First-principles data

tetragonal ordered In0.4Ga0.6Sb (space group I-4m2, no. 119), +0.8% biaxial strain in the (001) plane by vdW-DF-cx → average in-plane normal stress (+ tensile, − compressive) 0.488 GPa
InGaO3 (space group R32), -2.25% biaxial strain in the (0001) plane by DFT (PBE) → average in-plane normal stress (+ tensile, − compressive) -8.331 GPa